DFT results

## aqueous conversion of [Co(SO3)(H2O)5] (octahedral, quartet, ligand bound by 1 O) to [Co(SO3)(H2O)4] (octahedral, quartet, ligand bound by 2 O), balanced by liquid water; ligand, in any protonation state: sulfite
ωB97M-V/SMD//B3LYP-D4 with 12 explicit outer waters and a learned potential's vibrations results
remark: not checked against measurements; unsure by about 10 kJ/mol
ΔG°(25 °C): 3.0 kJ mol⁻¹

## aqueous conversion of [MnF(OH)(H2O)4] (octahedral, sextet) to [MnF(OH)(H2O)2] (tetrahedral, sextet), stoichiometry completed with H₂O(l)
ωB97M-V/SMD//B3LYP-D4 with no outer waters results
remark: not checked against measurements
ΔG°(25 °C): 0.1 kJ mol⁻¹